DFT results

cubic cadmium difluoride by the Bethe-Salpeter equation for an X-ray absorption spectrum (on r²SCAN's bands) -> X-ray absorption cross section at the first maximum of the fluorine K edge from the Bethe–Salpeter equation 1.41 Mb